{"compound": "Bi6TeSe5", "space_group": "No. 156", "system": "-0.5% biaxial strain in the (0001) plane", "method": "PBE+D3(BJ)", "(0001) out-of-plane strain [%]": 0.586}
{"compound": "BaTl2", "space_group": "P63/mmc", "system": "+1% biaxial strain in the (0001) plane", "method": "PBEsol", "(0001) out-of-plane strain [%]": -0.693}
{"compound": "ordered W0.25Mo0.75N", "space_group": "No. 156", "system": "+1.6% biaxial strain in the (0001) plane", "method": "LDA", "(0001) out-of-plane strain [%]": -0.949}
{"compound": "Sc2In2Al3N7", "space_group": "No. 160", "system": "-3% biaxial strain in the (0001) plane", "method": "r2SCAN", "(0001) out-of-plane strain [%]": 1.130}
{"compound": "Ti3HfCN3", "space_group": "No. 160", "system": "+3% biaxial strain in the (0001) plane", "method": "r2SCAN", "(0001) out-of-plane strain [%]": -1.807}
{"compound": "Ti2TaAlC2", "space_group": "No. 194", "system": "-2.4% biaxial strain in the (0001) plane", "method": "PBEsol", "(0001) out-of-plane strain [%]": 1.661}
{"compound": "InGaNAs", "space_group": "No. 160", "system": "-1.2% biaxial strain in the (0001) plane", "method": "PBE", "(0001) out-of-plane strain [%]": 1.104}
{"compound": "TaWS4", "space_group": "No. 164", "system": "-2.4% biaxial strain in the (0001) plane", "method": "PBE+D3(BJ)", "(0001) out-of-plane strain [%]": 0.596}